- NaPb2LaS4 in I4/mmm: r²SCAN+rVV10 mean Bader basin volume V_Bader of Na 9.6 Å3, mean Bader basin volume V_Bader of Pb 24.0 Å3, mean Bader basin volume V_Bader of La 21.5 Å3, mean Bader basin volume V_Bader of S 31.3 Å3
- tetragonal Ga2 Ir1 Pt1 in P4/mmm: r2SCAN mean Bader basin volume V_Bader of Ir 17.9 Å3, mean Bader basin volume V_Bader of Pt 18.6 Å3, mean Bader basin volume V_Bader of Ga 10.5 Å3
- BaB2H6 in R3m: r²SCAN+rVV10 mean Bader basin volume V_Bader of Ba 26.8 Å3, mean Bader basin volume V_Bader of B 5.2 Å3, mean Bader basin volume V_Bader of H 10.4 Å3
- rhombohedral S1 Sn1 Ti2 in R3m: r2SCAN mean Bader basin volume V_Bader of Ti 11.3 Å3, mean Bader basin volume V_Bader of Sn 28.0 Å3, mean Bader basin volume V_Bader of S 20.0 Å3
- tetragonal Bi1 N1 Nd2 in P4/nmm: r²SCAN+rVV10 mean Bader basin volume V_Bader of Nd 20.6 Å3, mean Bader basin volume V_Bader of Bi 47.0 Å3, mean Bader basin volume V_Bader of N 15.3 Å3
- tetragonal Mn1 Si2 Zr2 in P4/mbm: r2SCAN mean Bader basin volume V_Bader of Zr 14.8 Å3, mean Bader basin volume V_Bader of Mn 15.7 Å3, mean Bader basin volume V_Bader of Si 20.0 Å3
- RhI3 in C2/m: r²SCAN+rVV10 mean Bader basin volume V_Bader of Rh 16.2 Å3, mean Bader basin volume V_Bader of I 38.0 Å3
- Nb12MnAl3 in Pmmm: r2SCAN mean Bader basin volume V_Bader of Nb 17.8 Å3, mean Bader basin volume V_Bader of Mn 16.1 Å3, mean Bader basin volume V_Bader of Al 15.6 Å3
- monoclinic ordered Cs0.5Rb1.5ZnPb in Pm: r2SCAN mean Bader basin volume V_Bader of Cs 44.6 Å3, mean Bader basin volume V_Bader of Rb 34.8 Å3, mean Bader basin volume V_Bader of Zn 34.0 Å3, mean Bader basin volume V_Bader of Pb 58.8 Å3
- monoclinic K2 Mg2 O6 Po1 in C2/m: r2SCAN mean Bader basin volume V_Bader of K 18.6 Å3, mean Bader basin volume V_Bader of Mg 4.8 Å3, mean Bader basin volume V_Bader of Po 11.9 Å3, mean Bader basin volume V_Bader of O 16.3 Å3
- tetragonal Ag2 Cu1 Sc1 in I-4m2: r2SCAN mean Bader basin volume V_Bader of Sc 10.9 Å3, mean Bader basin volume V_Bader of Cu 16.3 Å3, mean Bader basin volume V_Bader of Ag 19.8 Å3
- orthorhombic Al6 Ca1 Cu6 in Immm: r2SCAN mean Bader basin volume V_Bader of Ca 12.7 Å3, mean Bader basin volume V_Bader of Cu 16.9 Å3, mean Bader basin volume V_Bader of Al 12.1 Å3